Calculated properties

At the GGA-PBE level, the orthorhombic O$_{4}$TiV (100) surface [Cmmm] (6.4 Å thick film) shows a net magnetic moment μ of 0.2 μ_B/atom.